Computed values

PdNi$_{2}$InSb in P3m1, no. 156, +1% biaxial strain in the (0001) plane by DFT-r2SCAN → electronic density of states near the Fermi level (within about 0.2 eV) 0.519 states/eV per atom, total energy per atom referenced to zero strain 2.876 meV/atom, half-trace of the in-plane stress tensor (compression negative) 2.782 GPa